Computed values

Compound, Method, Remark, "Log10 of an upper bound on the rate constant in cm³ molecule⁻¹ s⁻¹ (100 °C, high-pressure limit)", "Log10 of an upper bound on the rate constant in cm³ molecule⁻¹ s⁻¹ (200 °C, high-pressure limit)", "Log10 of an upper bound on the rate constant in cm³ molecule⁻¹ s⁻¹ (300 °C, high-pressure limit)", "Log10 of an upper bound on the rate constant in cm³ molecule⁻¹ s⁻¹ (400 °C, high-pressure limit)"
gas-phase proton-transfer reaction InCl₃ + H₂O₂ → In(OOH)Cl₂ + HCl, collision-limit rate theory on PBE0-D3(BJ)//ωB97X-D3(BJ), "the same calculation in ωB97M-V missed its lab check on rates; no saddle was found, and the real rate may be far lower", -21.7, -19.1, -17.4, -16.1
the gas-phase ligand exchange Zr(N(CH3)2)4 + AlH3 → ZrH(N(CH3)2)3 + AlH2(N(CH3)2), collision-limit rate theory on PBE0-D3(BJ)//ωB97X-D3(BJ), "not checked against measurements; no saddle was found, and the real rate may be far lower; the pair may be trapped as a complex", -9.4, -9.4, -9.3, -9.3
gas-phase proton-transfer reaction Ta(CH₃O)₂F₃ + CH₃OH → Ta(CH₃O)₃F₂ + HF, collision-limit rate theory on PBE0-D3(BJ)//ωB97X-D3(BJ), "the same calculation in ωB97M-V missed its lab check on rates; no saddle was found, and the real rate may be far lower", -13.9, -13.2, -12.7, -12.3
gas-phase proton-transfer reaction Zr(NH₂)₂F₂ + NH₃ → Zr(NH₂)₃F + HF, collision-limit rate theory on ωB97M-V//ωB97X-D3(BJ), "this method missed its lab check on rates; no saddle was found, and the real rate may be far lower", -26.0, -22.4, -20.1, -18.5